First-principles data

PBEsol gives SrSnS3 (R-3) a formation energy per atom of -1.1 eV per atom. r2SCAN predicts that cubic Bi<sub>5</sub>S<sub>8</sub> (#216) (remark: doubtful: the cell's symmetry or starting geometry may have kept it from a lower structure) has a DOS within ~0.4 eV of E<sub>F</sub> of 0.296 states/eV per atom. PBEsol gives trigonal Cu<sub>9</sub>CoSb<sub>2</sub> (#164) a net spin moment of 0.1 μ_B/atom. HSE06 gives Cu substituting for Si in cubic PtGaSi (#216) (substituted fraction x = 1/8) a substitutional energy of 0.6 eV. HISS+SOC predicts that the (11-20) surface of Cs2Y2S3Te (P3m1) (6.2 Å film) has a calculated lowest direct bandgap of 2.551 eV. r2SCAN gives the (10-10) surface of Ta2W (P-3m1) (7.9 Å film) a WF of 3.9 eV. r2SCAN predicts that triclinic Y<sub>6</sub>PbGe<sub>3</sub>Si<sub>4</sub> (#1) has a V/N of 22 Å3/atom. r2SCAN predicts that a (100) film of KCuO2 (about 9 Å thick) has a calculated energy gap of 0.7 eV. PBEsol predicts that the (0001) surface of rhombohedral IrCo<sub>2</sub>Al<sub>4</sub> (#166) (19.4 Å thick) has a WF of 4.6 eV. r2SCAN+SOC predicts that Pt substituting for Cu in rhombohedral Nb<sub>3</sub>Mo<sub>3</sub>CuAl (#146) (substituted fraction x = 1/4) has a DOS within ~0.4 eV of E<sub>F</sub> of 0.978 states/eV per atom. HSE06 predicts that a neutral vacancy on the Y sublattice (next to 2 Pd and 6 Rh) in orthorhombic Y<sub>6</sub>Rh<sub>5</sub>Pd (#65) (calculated in a cell of 36 atoms) has a DOS within ~0.4 eV of E<sub>F</sub> of 0.397 states/eV per atom. HSE06 predicts that triclinic Ag<sub>4</sub>Al<sub>3</sub> (#1) has a DOS within ~0.4 eV of E<sub>F</sub> of 0.262 states/eV per atom.